Within PBEsol, tetragonal intermetallic Zr5NiZn4 (space group No. 123) (+1.6% (001) biaxial strain) is found to have a mean atomic volume of 17.5 Å3/atom.